* K2Mg2InCl7 in I4/mmm, No. 139: r2SCAN+rVV10 nearest neighbours (Mg–Cl) 2.45 Å, nearest neighbours (K–Cl) 3.06 Å, nearest neighbours (In–Cl) 3.47 Å
* ScPdAs in Pnma, No. 62: r2SCAN nearest neighbours (Pd–As) 2.52 Å, nearest neighbours (Sc–As) 2.75 Å
* lambda-MnO2: r2SCAN+U nearest neighbours (Mn–O) 1.91 Å
* Nb5Ga3 in I4/mcm, No. 140: r2SCAN nearest neighbours (Ga–Ga) 2.55 Å, nearest neighbours (Nb–Ga) 2.65 Å
* PtCu4 in I4/m, No. 87: r2SCAN nearest neighbours (Cu–Cu) 2.52 Å, nearest neighbours (Pt–Cu) 2.59 Å
* Nb4SiC2 in Cmcm, No. 63: r2SCAN nearest neighbours (Nb–C) 2.15 Å, nearest neighbours (Nb–Si) 2.52 Å
* Ta3V3Ir2 in Pmm2, No. 25: r2SCAN nearest neighbours (V–V) 2.45 Å, nearest neighbours (Ta–V) 2.46 Å, nearest neighbours (Ta–Ta) 2.52 Å, nearest neighbours (Ta–Ir) 2.74 Å, nearest neighbours (V–Ir) 2.74 Å
* ScAl2Ge in P4/mmm, No. 123: r2SCAN nearest neighbours (Al–Al) 2.83 Å, nearest neighbours (Sc–Ge) 2.83 Å
* PuBr2Cl4 in C2/m, No. 12: r2SCAN+rVV10 nearest neighbours (Br–Br) 2.32 Å, nearest neighbours (Pu–Cl) 2.50 Å
* In3Ga2Bi in Pn-3m, No. 224: r2SCAN nearest neighbours (Ga–Bi) 2.98 Å, nearest neighbours (In–Ga) 2.98 Å
* Eu2P3N7 in P-42_1m, No. 113: r2SCAN nearest neighbours (P–N) 1.58 Å, nearest neighbours (Eu–N) 2.37 Å
* BaIrIn3 in Pm-3m, No. 221: r2SCAN nearest neighbours (Ir–In) 2.60 Å, nearest neighbours (Ba–In) 3.67 Å
* Y2PdIn in P4/mmm, No. 123: r2SCAN nearest neighbours (Y–Pd) 3.03 Å, nearest neighbours (Y–In) 3.28 Å
* Ga2BiP in I-42d, No. 122: r2SCAN+rVV10 nearest neighbours (Ga–P) 2.38 Å, nearest neighbours (Ga–Bi) 2.71 Å
* CsFeUSe3 in Cmcm: r2SCAN+rVV10 nearest neighbours (Fe–Se) 2.45 Å, nearest neighbours (U–Se) 2.84 Å, nearest neighbours (Cs–Se) 3.54 Å
* Li3Mn2US6 in C2/m, No. 12: r2SCAN nearest neighbours (Mn–S) 2.59 Å, nearest neighbours (U–S) 2.62 Å, nearest neighbours (Li–S) 2.64 Å
* Ge(SH)2S in Imm2, No. 44: r2SCAN+rVV10 nearest neighbours (H–S) 1.35 Å, nearest neighbours (Ge–S) 2.20 Å
* Sr2CaS3 in P-3m1, No. 164: r2SCAN+rVV10 nearest neighbours (Ca–S) 2.88 Å, nearest neighbours (Sr–S) 2.99 Å
* LaNiCuGe2 in P4/nmm, No. 129: r2SCAN nearest neighbours (Ni–Ge) 2.41 Å, nearest neighbours (Cu–Ge) 2.50 Å, nearest neighbours (La–Ge) 3.19 Å
* RuBiSb in P2_1/c, No. 14: r2SCAN nearest neighbours (Ru–Sb) 2.64 Å, nearest neighbours (Ru–Bi) 2.74 Å
* TiV2Se4 in C2/m, No. 12: r2SCAN nearest neighbours (Ti–Se) 2.54 Å, nearest neighbours (V–Se) 2.54 Å
* IrTeCl2 in C2/m: r2SCAN nearest neighbours (Ir–Cl) 2.36 Å, nearest neighbours (Ir–Te) 2.59 Å
* Nb3Rh2Pd in P4/mmm: r2SCAN nearest neighbours (Nb–Rh) 2.76 Å, nearest neighbours (Pd–Pd) 2.83 Å
* CsNaZrSe3 in Cmcm, No. 63: r2SCAN+rVV10 nearest neighbours (Zr–Se) 2.45 Å, nearest neighbours (Na–Se) 2.79 Å, nearest neighbours (Cs–Se) 3.69 Å
* FrPdAtO6 in P312: r2SCAN nearest neighbours (Pd–O) 1.99 Å, nearest neighbours (At–O) 2.03 Å, nearest neighbours (Fr–O) 3.10 Å
* Ta4Nb3Fe in P4/mmm: r2SCAN nearest neighbours (Ta–Fe) 2.73 Å, nearest neighbours (Ta–Nb) 2.82 Å
* TlGeVCl6 in P312, No. 149: r2SCAN+U+rVV10 nearest neighbours (V–Cl) 2.40 Å, nearest neighbours (Ge–Cl) 2.63 Å, nearest neighbours (Tl–Cl) 3.13 Å
* NaPaPuS4 in Imma, No. 74: r2SCAN+rVV10 nearest neighbours (Pa–S) 2.72 Å, nearest neighbours (Na–S) 2.75 Å, nearest neighbours (Pu–S) 2.79 Å
* Cs3Re2OF10 in I4/mmm, No. 139: r2SCAN nearest neighbours (Re–O) 1.83 Å, nearest neighbours (Re–F) 1.95 Å, nearest neighbours (Cs–F) 3.16 Å
* BiPdSnO6 in P-31c, No. 163: r2SCAN nearest neighbours (Pd–O) 1.99 Å, nearest neighbours (Sn–O) 2.06 Å, nearest neighbours (Bi–O) 2.26 Å
* CaMg3Al8 in P3m1, No. 156: r2SCAN nearest neighbours (Al–Al) 2.67 Å, nearest neighbours (Mg–Al) 3.11 Å, nearest neighbours (Ca–Al) 3.20 Å
* K4CdO3 in Cc, No. 9: r2SCAN nearest neighbours (Cd–O) 2.10 Å, nearest neighbours (K–O) 2.54 Å